DFT-r2SCAN run on β′-RuTa finished: calculated bandgap = 0.00 eV